| crystal | method | electron barrier from the lower sheet into the upper [eV] |
|---|---|---|
| monolayer CH stacked on monolayer BiBrTe | r2SCAN+rVV10 with HSE06 band edges | 3.42 |
| monolayer WTeS stacked on monolayer MoTeSe | r2SCAN+rVV10 with HSE06 band edges | -0.179 |
| monolayer tin monoxide stacked on monolayer MoxW1−xTe2 (x = 0.5) | r2SCAN+rVV10 with HSE06 band edges | 1.46 |
| monolayer gallium(II) sulfide stacked on monolayer hafnium nitride bromide | r2SCAN+rVV10 with HSE06 band edges | 0.501 |
| GaTe on WSeS | r2SCAN+rVV10 with HSE06 band edges | 0.445 |
| WTe2 on MoSi2N4 | r2SCAN+rVV10 with HSE06 band edges | 0.0511 |
| monolayer molybdenum diselenide stacked on monolayer MoSSe | r2SCAN+rVV10 with HSE06 band edges | -0.176 |
| monolayer molybdenum ditelluride stacked on monolayer MoxW1−xSe2 (x = 0.5) | r2SCAN+rVV10 with HSE06 band edges | -0.0526 |